Computed values

## Ni7GaSi2 (I4/mmm)
r²SCAN results
principal component of the electric field gradient at the gallium site: -1.41 ×10²¹ V/m²
Ga quadrupolar asymmetry parameter ηQ: 0.00
absolute value of eQV_zz/h at the gallium nucleus: 5.81 MHz
highest ν_NQR(Ga): 2.91 MHz
principal component of the electric field gradient at the silicon site: 0.37 ×10²¹ V/m²
Si quadrupolar asymmetry parameter ηQ: 0.00

## Hf3Mo2Ga3 (P63/mcm)
r²SCAN results
principal component of the electric field gradient at the hafnium site: -12.6 ×10²¹ V/m²
Hf quadrupolar asymmetry parameter ηQ: 0.42
absolute value of eQV_zz/h at the hafnium nucleus: 1025 MHz
highest ν_NQR(Hf): 216 MHz
principal component of the electric field gradient at the molybdenum site: -7.62 ×10²¹ V/m²
Mo quadrupolar asymmetry parameter ηQ: 0.00

## Sc5Rh4Cu (P4/mmm)
r²SCAN results
principal component of the electric field gradient at the copper site: 0.66 ×10²¹ V/m²
Cu quadrupolar asymmetry parameter ηQ: 0.00
absolute value of eQV_zz/h at the copper nucleus: 3.50 MHz
highest ν_NQR(Cu): 1.75 MHz

## PrCo2P2 (I4/mmm)
r²SCAN results
principal component of the electric field gradient at the cobalt site: -1.94 ×10²¹ V/m²
Co quadrupolar asymmetry parameter ηQ: 0.00
absolute value of eQV_zz/h at the cobalt nucleus: 19.7 MHz
highest ν_NQR(Co): 4.23 MHz
principal component of the electric field gradient at the phosphorus site: 3.48 ×10²¹ V/m²
P quadrupolar asymmetry parameter ηQ: 0.00

## LiPaNS (R-3m)
r²SCAN results
principal component of the electric field gradient at the lithium site: 0.021 ×10²¹ V/m²
Li quadrupolar asymmetry parameter ηQ: 0.00
absolute value of eQV_zz/h at the lithium nucleus: 0.021 MHz
highest ν_NQR(Li): 0.010 MHz
principal component of the electric field gradient at the nitrogen site: -0.057 ×10²¹ V/m²
N quadrupolar asymmetry parameter ηQ: 0.00

## Mg3Ni2PdIn3 (P-62m)
r²SCAN results
principal component of the electric field gradient at the magnesium site: -1.07 ×10²¹ V/m²
Mg quadrupolar asymmetry parameter ηQ: 0.09
absolute value of eQV_zz/h at the magnesium nucleus: 5.16 MHz
highest ν_NQR(Mg): 1.55 MHz
principal component of the electric field gradient at the nickel site: 1.47 ×10²¹ V/m²
Ni quadrupolar asymmetry parameter ηQ: 0.00

## Cs3Mn2Br8 (R-3m)
r²SCAN+U+rVV10 results
principal component of the electric field gradient at the manganese site: -2.69 ×10²¹ V/m²
Mn quadrupolar asymmetry parameter ηQ: 0.00
absolute value of eQV_zz/h at the manganese nucleus: 21.5 MHz
highest ν_NQR(Mn): 6.44 MHz

## Sr2Cu3AgGa4 (P-4m2)
r²SCAN results
principal component of the electric field gradient at the strontium site: 1.38 ×10²¹ V/m²
Sr quadrupolar asymmetry parameter ηQ: 0.12
absolute value of eQV_zz/h at the strontium nucleus: 10.2 MHz
highest ν_NQR(Sr): 1.70 MHz
principal component of the electric field gradient at the silver site: 2.43 ×10²¹ V/m²
Ag quadrupolar asymmetry parameter ηQ: 0.00

## Rh2InSn (I4/mmm)
r²SCAN results
principal component of the electric field gradient at the rhodium site: 1.63 ×10²¹ V/m²
Rh quadrupolar asymmetry parameter ηQ: 0.00
principal component of the electric field gradient at the indium site: -4.69 ×10²¹ V/m²
In quadrupolar asymmetry parameter ηQ: 0.00
absolute value of eQV_zz/h at the indium nucleus: 87.6 MHz
highest ν_NQR(In): 14.6 MHz

## Na3ScSi2O7 (Pnma)
r²SCAN results
principal component of the electric field gradient at the scandium site: -2.73 ×10²¹ V/m²
Sc quadrupolar asymmetry parameter ηQ: 0.48
absolute value of eQV_zz/h at the scandium nucleus: 14.5 MHz
highest ν_NQR(Sc): 3.04 MHz
principal component of the electric field gradient at the silicon site: 2.48 ×10²¹ V/m²
Si quadrupolar asymmetry parameter ηQ: 0.27

## Ca2MgIrO6 (P21/c)
r²SCAN results
principal component of the electric field gradient at the calcium site: -2.11 ×10²¹ V/m²
Ca quadrupolar asymmetry parameter ηQ: 0.19
absolute value of eQV_zz/h at the calcium nucleus: 2.08 MHz
highest ν_NQR(Ca): 0.445 MHz
principal component of the electric field gradient at the magnesium site: -0.32 ×10²¹ V/m²
Mg quadrupolar asymmetry parameter ηQ: 0.67

## Be2NpI8 (C2/m)
r²SCAN+rVV10 results
principal component of the electric field gradient at the beryllium site: -0.33 ×10²¹ V/m²
Be quadrupolar asymmetry parameter ηQ: 0.15
absolute value of eQV_zz/h at the beryllium nucleus: 0.423 MHz
highest ν_NQR(Be): 0.212 MHz